Relaxed structures from a DFT study of Ti substituting for Ru at the coincidence interface of RuAl(110) with Si-terminated 3C-SiC(111)

They can include metastable forms and reference structures, such as a clean host or a free molecule. Learned potentials proposed many of the starting structures, and made any amorphous part.

A slab (Al78C80Ru77Si80Ti, net moment 10 μB), relaxed in r2SCAN with the first 66 atoms held:
316
Lattice="-8.9482 8.4365 0 -5.9655 -12.6547 0 0 0 33.66" pbc="T T F"
Si -3.815 -3.89 14.043
Si -0.074 -0.059 14.044
Si -10.504 2.497 14.022
Si -5.266 -9.76 14.102
Si -7.515 -7.658 14.121
Si -4.512 -6.818 14.068
Si -9.772 -5.571 14.098
Si -6.78 -4.674 14.054
Si -11.979 -3.455 14.092
Si -9.026 -2.583 14.074
Si -6.049 -1.75 14.074
Si -3.044 -0.958 14.117
Si -11.249 -0.465 14.066
Si -8.294 0.38 14.081
Si -5.274 1.254 14.079
Si -2.323 2.077 14.072
Si -7.533 3.328 14.097
Si -4.564 4.195 14.066
Si -9.776 5.386 14.07
Si -6.815 6.277 14.053
C -4.012 -8.504 14.644
C -8.513 -4.281 14.636
C -10.742 -2.168 14.622
C -6.299 4.602 14.642
C -7.003 -9.369 14.675
C -9.242 -7.257 14.709
C -3.278 -5.556 14.661
C -11.516 -5.171 14.701
C -5.529 -3.414 14.696
C -2.553 -2.675 14.686
C -7.768 -1.312 14.749
C -4.812 -0.457 14.726
C -10.011 0.809 14.672
C -7.011 1.589 14.706
C -4.04 2.533 14.726
C -9.258 3.713 14.658
C -8.579 6.693 14.696
C -6.235 -6.356 14.803
C -13.73 -3.068 14.751
C -1.851 0.372 14.762
Ru -6.372 -0.106 16.366
Ru -6.388 -4.475 16.504
Ru -9.369 -4.341 16.546
Ru -3.488 -0.151 16.487
Ru -0.463 -0.214 16.475
Ru -9.481 -8.559 16.567
Ru -6.478 -8.618 16.611
Ru -12.351 -4.352 16.628
Ru -3.326 -4.41 16.563
Ru -9.439 -0.077 16.608
Al -11.008 1.851 16.601
Al -7.975 -6.51 16.725
Al -10.937 -6.439 16.668
Al -4.968 -2.362 16.663
Al -13.923 -2.303 16.742
Al -2.024 -2.256 16.685
Al -10.909 -2.214 16.676
Al -7.884 -2.237 16.699
Ru -12.575 -0.149 16.739
Al -7.847 1.945 16.654
Al -4.851 2.02 16.721
Ru -6.439 4.141 16.685
Al -7.944 6.161 16.658
Al -7.885 -10.7 16.758
Al -4.991 -6.472 16.762
Ru -9.382 3.953 16.754
Si -5.339 -9.701 6.504
Si -7.565 -7.611 6.519
Si -4.592 -6.765 6.51
Si -9.779 -5.51 6.52
Si -6.809 -4.666 6.521
Si -3.834 -3.812 6.505
Si -9.023 -2.555 6.514
Si -6.063 -1.706 6.512
Si -3.094 -0.865 6.515
Si -11.296 -0.419 6.507
Si -0.132 -0.042 6.513
Si -8.303 0.4 6.506
Si -5.321 1.243 6.515
Si -2.344 2.082 6.515
Si -10.543 2.509 6.501
Si -7.565 3.346 6.508
Si -4.574 4.193 6.519
Si -9.809 5.456 6.513
Si -6.839 6.286 6.514
Si -12.04 -3.395 6.851
C -7.062 -9.308 7.13
C -4.079 -8.464 7.121
C -9.297 -7.197 7.139
C -6.317 -6.358 7.139
C -3.332 -5.513 7.108
C -11.534 -5.098 7.105
C -8.546 -4.247 7.134
C -5.566 -3.402 7.125
C -13.781 -2.98 7.093
C -2.586 -2.558 7.128
C -10.78 -2.133 7.095
C -7.798 -1.291 7.132
C -4.82 -0.448 7.136
C -1.842 0.392 7.14
C -10.038 0.814 7.122
C -7.056 1.657 7.126
C -4.071 2.503 7.135
C -9.296 3.766 7.12
C -6.311 4.609 7.123
C -8.556 6.716 7.133
Si -7.055 -9.307 9.033
Si -4.072 -8.467 9.028
Si -9.287 -7.205 9.039
Si -6.307 -6.364 9.038
Si -3.326 -5.519 9.012
Si -8.535 -4.254 9.041
Si -5.557 -3.409 9.026
Si -2.583 -2.567 9.027
Si -7.788 -1.297 9.032
Si -4.815 -0.454 9.035
Si -1.84 0.384 9.039
Si -10.035 0.813 9.023
Si -7.051 1.653 9.026
Si -4.067 2.498 9.037
Si -9.293 3.757 9.021
Si -6.312 4.6 9.026
Si -8.555 6.705 9.037
Si -11.528 -5.101 9.067
Si -13.776 -2.983 9.06
Si -10.773 -2.138 9.063
C -6.555 -11.005 9.649
C -11.028 -6.79 9.648
C -5.056 -5.104 9.639
C -13.27 -4.681 9.648
C -2.078 -4.262 9.636
C -12.514 -1.73 9.646
C -9.524 -0.882 9.638
C -11.771 1.224 9.634
C -8.784 2.065 9.641
C -5.801 2.913 9.646
C -8.043 5.013 9.647
C -8.781 -8.895 9.661
C -5.802 -8.059 9.658
C -8.041 -5.947 9.662
C -10.274 -3.838 9.66
C -7.288 -2.992 9.652
C -4.313 -2.146 9.654
C -1.337 -1.307 9.659
C -6.545 -0.036 9.657
C -3.565 0.803 9.664
Si -5.049 -5.112 11.533
Si -2.075 -4.268 11.533
Si -9.524 -0.885 11.546
Si -11.764 1.212 11.535
Si -8.776 2.058 11.541
Si -5.797 2.916 11.546
Si -8.044 5.001 11.55
Si -6.545 -11.003 11.556
Si -8.778 -8.89 11.566
Si -5.79 -8.066 11.565
Si -11.029 -6.793 11.555
Si -8.032 -5.955 11.564
Si -13.264 -4.684 11.553
Si -10.27 -3.842 11.575
Si -7.284 -2.996 11.551
Si -4.31 -2.156 11.552
Si -12.502 -1.734 11.561
Si -1.335 -1.32 11.559
Si -6.543 -0.034 11.559
Si -3.561 0.801 11.565
C -3.81 -3.849 12.146
C -11.251 -0.473 12.144
C -10.515 2.471 12.134
C -5.283 -9.77 12.176
C -7.514 -7.635 12.196
C -4.548 -6.798 12.163
C -9.774 -5.544 12.182
C -6.776 -4.695 12.159
C -12.014 -3.436 12.172
C -9.008 -2.576 12.166
C -6.039 -1.73 12.176
C -3.068 -0.897 12.201
C -0.092 -0.045 12.161
C -8.276 0.367 12.167
C -5.287 1.23 12.178
C -2.311 2.061 12.175
C -7.527 3.307 12.17
C -4.55 4.178 12.154
C -9.775 5.424 12.16
C -6.809 6.278 12.154
Ru -6.449 -10.722 18.741
Al -7.961 -8.583 18.709
Ru -12.399 -6.479 18.741
Ru -3.461 -6.503 18.742
Ru -9.44 -6.442 18.726
Al -13.897 -4.378 18.743
Al -7.913 -4.359 18.68
Al -4.937 -4.379 18.681
Ru -9.407 -2.265 18.698
Ru -6.424 -2.257 18.672
Ru -12.407 -2.235 18.717
Ru -3.475 -2.241 18.696
Al -10.869 -0.156 18.744
Al -4.959 -0.155 18.703
Al -1.947 -0.174 18.735
Al -7.914 -0.148 18.706
Ru -3.437 1.926 18.736
Ru -9.44 2.002 18.66
Ru -6.417 1.952 18.692
Ru -9.421 6.147 18.677
Al -5.024 -8.593 18.828
Ru -6.464 -6.478 18.767
Al -10.939 -4.347 18.76
Al -10.991 4.079 18.792
Al -7.881 4.073 18.833
Al -4.899 4.069 18.754
Al -10.908 -6.478 20.845
Ru -12.409 -4.374 20.849
Ru -9.416 -4.357 20.836
Ru -6.44 -4.363 20.813
Ru -3.486 -4.373 20.844
Al -13.88 -2.26 20.82
Al -10.91 -2.256 20.825
Al -7.92 -2.255 20.822
Al -4.958 -2.256 20.825
Al -1.973 -2.266 20.817
Ru -3.46 -0.17 20.846
Ru -0.47 -0.165 20.84
Ru -9.413 -0.146 20.827
Ru -6.438 -0.15 20.82
Al -4.93 1.95 20.836
Al -10.906 1.96 20.829
Al -7.954 1.96 20.784
Ru -9.435 4.065 20.846
Al -7.931 6.164 20.839
Al -7.943 -10.719 20.853
Ru -9.409 -8.583 20.851
Ru -6.478 -8.596 20.876
Al -7.95 -6.469 20.854
Al -4.959 -6.487 20.862
Ru -12.4 -0.144 20.855
Ru -6.414 4.057 20.867
Ru -6.399 -10.702 22.909
Al -10.916 -4.368 22.948
Al -7.925 -4.362 22.942
Ru -9.428 -2.261 22.942
Al -10.908 -0.151 22.947
Al -7.93 -0.166 22.943
Ru -9.416 1.954 22.95
Ru -6.482 1.955 22.894
Al -10.912 4.063 22.947
Al -7.939 4.081 22.948
Ru -9.447 6.176 22.942
Al -7.956 -8.595 23
Al -4.951 -8.574 22.957
Ru -12.387 -6.484 22.951
Ru -9.422 -6.475 22.973
Ru -6.462 -6.478 22.968
Ru -3.448 -6.477 22.953
Al -13.894 -4.389 22.955
Al -4.965 -4.38 22.951
Ru -12.406 -2.259 22.954
Ru -6.428 -2.263 22.955
Ru -3.465 -2.269 22.955
Al -1.984 -0.15 22.967
Al -4.939 -0.149 22.966
Ru -3.459 1.954 22.966
Al -4.922 4.061 22.981
Al -7.802 -10.699 24.903
Al -5.084 1.948 24.896
Ru -12.411 -4.371 25.047
Ru -9.432 -4.371 25.034
Ru -6.443 -4.371 25.045
Ru -3.447 -4.371 25.03
Al -7.943 -2.27 25.047
Ru -9.422 -0.161 25.04
Ru -12.407 -0.145 25.044
Ru -9.417 4.066 25.046
Al -7.934 6.174 25.011
Ru -6.442 -8.573 25.067
Al -10.911 -6.486 25.081
Al -7.948 -6.485 25.097
Al -4.942 -6.472 25.052
Al -13.9 -2.256 25.066
Al -10.927 -2.261 25.064
Al -4.936 -2.261 25.084
Al -1.974 -2.258 25.07
Ru -6.44 -0.174 25.054
Ru -0.48 -0.164 25.052
Al -7.928 1.947 25.06
Al -10.897 1.955 25.063
Ru -6.439 4.073 25.052
Ru -9.429 -8.743 25.274
Ru -3.457 -0.009 25.26
Ti -3.459 1.953 27.02
Ru -6.609 -10.674 27.146
Al -4.957 -8.58 27.14
Ru -3.442 -6.48 27.144
Al -10.936 -4.356 27.134
Al -7.981 -4.401 27.133
Al -13.935 -4.296 27.135
Al -4.899 -4.343 27.128
Ru -9.434 -2.265 27.147
Al -10.913 -0.155 27.122
Al -7.922 -0.163 27.132
Ru -6.277 1.931 27.141
Al -7.898 3.991 27.134
Al -10.895 4.05 27.13
Ru -9.34 6.109 27.147
Al -7.805 -8.4 27.22
Ru -9.457 -6.458 27.188
Ru -12.496 -6.414 27.151
Ru -6.377 -6.396 27.171
Ru -6.504 -2.346 27.163
Ru -3.428 -2.284 27.179
Ru -12.427 -2.243 27.166
Al -5.079 -0.34 27.208
Al -1.82 -0.31 27.206
Ru -9.403 1.936 27.163
Al -5.102 4.224 27.212

A slab (Al78C80Ru77Si80Ti, net moment 11.9 μB), relaxed in r2SCAN with the first 66 atoms held:
316
Lattice="-8.9482 8.4365 0 -5.9655 -12.6547 0 0 0 33.66" pbc="T T F"
Si -3.815 -3.89 14.043
Si -0.074 -0.059 14.044
Si -10.504 2.497 14.022
Si -5.266 -9.76 14.102
Si -7.515 -7.658 14.121
Si -4.512 -6.818 14.068
Si -9.772 -5.571 14.098
Si -6.78 -4.674 14.054
Si -11.979 -3.455 14.092
Si -9.026 -2.583 14.074
Si -6.049 -1.75 14.074
Si -3.044 -0.958 14.117
Si -11.249 -0.465 14.066
Si -8.294 0.38 14.081
Si -5.274 1.254 14.079
Si -2.323 2.077 14.072
Si -7.533 3.328 14.097
Si -4.564 4.195 14.066
Si -9.776 5.386 14.07
Si -6.815 6.277 14.053
C -4.012 -8.504 14.644
C -8.513 -4.281 14.636
C -10.742 -2.168 14.622
C -6.299 4.602 14.642
C -7.003 -9.369 14.675
C -9.242 -7.257 14.709
C -3.278 -5.556 14.661
C -11.516 -5.171 14.701
C -5.529 -3.414 14.696
C -2.553 -2.675 14.686
C -7.768 -1.312 14.749
C -4.812 -0.457 14.726
C -10.011 0.809 14.672
C -7.011 1.589 14.706
C -4.04 2.533 14.726
C -9.258 3.713 14.658
C -8.579 6.693 14.696
C -6.235 -6.356 14.803
C -13.73 -3.068 14.751
C -1.851 0.372 14.762
Ru -6.372 -0.106 16.366
Ru -6.388 -4.475 16.504
Ru -9.369 -4.341 16.546
Ru -3.488 -0.151 16.487
Ru -0.463 -0.214 16.475
Ru -9.481 -8.559 16.567
Ru -6.478 -8.618 16.611
Ru -12.351 -4.352 16.628
Ru -3.326 -4.41 16.563
Ru -9.439 -0.077 16.608
Al -11.008 1.851 16.601
Al -7.975 -6.51 16.725
Al -10.937 -6.439 16.668
Al -4.968 -2.362 16.663
Al -13.923 -2.303 16.742
Al -2.024 -2.256 16.685
Al -10.909 -2.214 16.676
Al -7.884 -2.237 16.699
Ru -12.575 -0.149 16.739
Al -7.847 1.945 16.654
Al -4.851 2.02 16.721
Ru -6.439 4.141 16.685
Al -7.944 6.161 16.658
Al -7.885 -10.7 16.758
Al -4.991 -6.472 16.762
Ru -9.382 3.953 16.754
Ti -6.29 -6.383 4.755
Si -5.346 -9.665 6.503
Si -7.574 -7.617 6.485
Si -4.576 -6.768 6.473
Si -9.761 -5.514 6.524
Si -6.814 -4.66 6.492
Si -3.852 -3.836 6.512
Si -9.025 -2.558 6.521
Si -6.063 -1.71 6.518
Si -3.099 -0.868 6.512
Si -11.301 -0.417 6.518
Si -0.133 -0.037 6.51
Si -8.304 0.4 6.51
Si -5.323 1.244 6.517
Si -2.343 2.086 6.522
Si -10.549 2.51 6.513
Si -7.567 3.346 6.51
Si -4.577 4.195 6.528
Si -9.811 5.455 6.511
Si -6.839 6.287 6.512
Si -12.042 -3.39 6.846
C -7.069 -9.309 7.141
C -4.072 -8.46 7.14
C -9.303 -7.203 7.145
C -3.326 -5.518 7.128
C -11.531 -5.095 7.092
C -8.548 -4.242 7.144
C -5.57 -3.399 7.134
C -13.785 -2.965 7.074
C -2.596 -2.566 7.112
C -10.781 -2.131 7.097
C -7.799 -1.292 7.132
C -4.822 -0.447 7.135
C -1.845 0.39 7.136
C -10.038 0.815 7.125
C -7.057 1.658 7.126
C -4.073 2.502 7.137
C -9.296 3.767 7.12
C -6.315 4.61 7.123
C -8.558 6.719 7.128
C -6.319 -6.357 7.166
Si -7.056 -9.305 9.036
Si -4.072 -8.465 9.035
Si -9.286 -7.204 9.039
Si -6.304 -6.367 9.022
Si -3.326 -5.521 9.021
Si -8.534 -4.256 9.043
Si -5.559 -3.412 9.029
Si -2.587 -2.571 9.022
Si -7.788 -1.299 9.034
Si -4.815 -0.454 9.036
Si -1.841 0.385 9.037
Si -10.037 0.814 9.027
Si -7.052 1.654 9.028
Si -4.067 2.5 9.04
Si -9.294 3.758 9.022
Si -6.313 4.601 9.028
Si -8.557 6.706 9.034
Si -11.527 -5.101 9.062
Si -13.777 -2.978 9.054
Si -10.774 -2.139 9.065
C -6.556 -11.005 9.647
C -11.029 -6.789 9.647
C -5.057 -5.106 9.643
C -13.271 -4.678 9.64
C -2.078 -4.261 9.638
C -12.514 -1.731 9.648
C -9.525 -0.883 9.64
C -11.77 1.224 9.643
C -8.784 2.066 9.642
C -5.802 2.914 9.647
C -8.044 5.015 9.646
C -8.782 -8.894 9.665
C -5.802 -8.06 9.663
C -8.039 -5.948 9.662
C -10.275 -3.838 9.661
C -7.289 -2.992 9.655
C -4.313 -2.146 9.653
C -1.339 -1.309 9.653
C -6.545 -0.036 9.658
C -3.566 0.803 9.664
Si -5.049 -5.113 11.533
Si -13.264 -4.683 11.55
Si -2.075 -4.267 11.534
Si -9.524 -0.886 11.547
Si -11.764 1.212 11.539
Si -8.777 2.058 11.542
Si -5.798 2.917 11.547
Si -8.045 5.003 11.549
Si -6.544 -11.003 11.555
Si -8.778 -8.889 11.567
Si -5.791 -8.066 11.565
Si -11.029 -6.792 11.554
Si -8.031 -5.956 11.561
Si -10.271 -3.843 11.575
Si -7.284 -2.997 11.552
Si -4.31 -2.156 11.552
Si -12.503 -1.735 11.562
Si -1.336 -1.321 11.556
Si -6.543 -0.034 11.559
Si -3.561 0.801 11.565
C -3.81 -3.849 12.147
C -11.251 -0.474 12.146
C -10.515 2.472 12.136
C -5.283 -9.77 12.178
C -7.514 -7.635 12.199
C -4.548 -6.798 12.166
C -9.773 -5.544 12.183
C -6.776 -4.696 12.162
C -12.014 -3.437 12.173
C -9.008 -2.576 12.167
C -6.039 -1.73 12.177
C -3.068 -0.897 12.2
C -0.093 -0.046 12.159
C -8.276 0.367 12.167
C -5.287 1.23 12.178
C -2.311 2.06 12.176
C -7.528 3.308 12.17
C -4.551 4.178 12.155
C -9.775 5.424 12.16
C -6.809 6.279 12.153
Ru -6.448 -10.722 18.744
Al -7.956 -8.584 18.707
Ru -12.399 -6.477 18.736
Ru -3.461 -6.506 18.741
Ru -9.439 -6.445 18.728
Al -13.896 -4.377 18.743
Al -7.913 -4.36 18.68
Al -4.937 -4.379 18.68
Ru -9.408 -2.262 18.696
Ru -6.422 -2.259 18.67
Ru -12.41 -2.236 18.726
Ru -3.475 -2.238 18.699
Al -10.874 -0.157 18.744
Al -4.964 -0.154 18.696
Al -1.942 -0.174 18.728
Al -7.912 -0.148 18.704
Ru -3.437 1.926 18.743
Ru -9.437 1.997 18.664
Ru -6.419 1.95 18.695
Al -4.899 4.068 18.749
Ru -9.423 6.151 18.678
Al -5.022 -8.595 18.826
Ru -6.464 -6.478 18.765
Al -10.938 -4.346 18.76
Al -10.99 4.078 18.792
Al -7.887 4.072 18.829
Ru -9.409 -8.59 20.841
Al -10.914 -6.476 20.843
Ru -12.411 -4.373 20.85
Ru -9.414 -4.361 20.837
Ru -6.44 -4.362 20.816
Ru -3.487 -4.372 20.843
Al -13.904 -2.259 20.85
Al -10.908 -2.254 20.827
Al -7.92 -2.256 20.817
Al -4.958 -2.258 20.828
Al -1.969 -2.267 20.822
Ru -6.437 -0.153 20.817
Ru -3.459 -0.161 20.833
Ru -0.474 -0.163 20.838
Ru -9.411 -0.142 20.822
Al -10.905 1.961 20.825
Al -7.934 1.961 20.809
Al -4.945 1.951 20.841
Ru -9.432 4.066 20.845
Al -7.933 6.166 20.829
Al -7.927 -10.715 20.862
Ru -6.474 -8.595 20.871
Al -7.941 -6.47 20.861
Al -4.964 -6.487 20.863
Ru -12.403 -0.146 20.858
Ru -6.417 4.058 20.855
Ru -3.451 -6.48 22.947
Al -13.902 -4.371 22.949
Al -10.912 -4.365 22.943
Al -7.92 -4.373 22.949
Ru -12.406 -2.26 22.948
Ru -9.416 -2.26 22.94
Ru -6.441 -2.258 22.949
Ru -3.462 -2.264 22.948
Al -10.904 -0.154 22.939
Al -7.929 -0.153 22.932
Al -4.95 -0.154 22.939
Al -1.97 -0.157 22.944
Ru -9.417 1.958 22.943
Al -10.919 4.065 22.941
Al -7.93 4.066 22.938
Ru -6.442 -10.704 22.968
Al -7.938 -8.587 22.98
Al -4.961 -8.585 22.961
Ru -12.41 -6.479 22.951
Ru -9.43 -6.476 22.953
Ru -6.446 -6.481 22.994
Al -4.966 -4.378 22.957
Ru -6.443 1.955 22.95
Ru -3.46 1.952 22.96
Al -4.941 4.065 22.953
Ru -9.425 6.172 22.951
Al -10.921 -6.483 25.047
Ru -12.404 -4.37 25.039
Ru -9.424 -4.376 25.034
Ru -3.453 -4.371 25.035
Al -10.911 -2.262 25.048
Ru -9.422 -0.154 25.034
Ru -6.446 -0.157 25.031
Ru -3.461 -0.155 25.045
Ru -0.474 -0.151 25.037
Ru -12.401 -0.146 25.034
Al -10.907 1.96 25.039
Ru -9.417 4.068 25.035
Ru -6.448 4.063 25.038
Al -7.946 -10.704 25.072
Ru -9.432 -8.589 25.051
Ru -6.442 -8.583 25.111
Al -7.955 -6.481 25.059
Al -4.93 -6.478 25.052
Ru -6.44 -4.377 25.102
Al -13.883 -2.264 25.061
Al -7.944 -2.26 25.053
Al -4.941 -2.258 25.06
Al -1.965 -2.259 25.058
Al -7.935 1.953 25.057
Al -4.956 1.952 25.063
Al -7.93 6.178 25.061
Ru -6.427 -10.674 27.149
Al -8.004 -8.65 27.126
Al -4.88 -8.621 27.115
Ru -9.464 -6.491 27.133
Ru -3.416 -6.472 27.124
Al -13.892 -4.367 27.123
Al -10.917 -4.361 27.12
Al -7.996 -4.344 27.113
Al -4.878 -4.315 27.113
Ru -6.453 -2.288 27.143
Al -10.908 -0.167 27.117
Al -7.939 -0.159 27.119
Al -4.978 -0.168 27.129
Al -1.944 -0.138 27.132
Ru -9.436 1.959 27.146
Al -4.97 4.026 27.126
Al -10.901 4.105 27.116
Al -7.934 4.065 27.12
Ru -12.397 -6.484 27.152
Ru -12.39 -2.273 27.157
Ru -9.434 -2.254 27.157
Ru -3.439 -2.228 27.158
Ru -6.464 1.942 27.154
Ru -3.483 1.921 27.166
Ru -9.407 6.186 27.154
